1. MgTaO (C2/m): r2SCAN enthalpy of formation -1.93 eV/atom